Formula	Case	Theory	Remark	Zn 2p3/2 binding energy (referenced to the vacuum level of the adsorbate-free surface, calibrated to one measured line) [eV]
clean amorphous InGaZnO4	surface Zn atom (bonded to 3 O, and to O of the adsorbate; 1.6 Å below the adsorbate-free surface's top heavy atom) beside intact adsorbed EtOH, at a coverage of 0.86/nm²	PBEsol ΔSCF on r2SCAN+rVV10 geometries	its lab check passed, but had no case like this; one small patch, and a learned potential made the glass; its calibration, in a metal, may not carry over	1027.34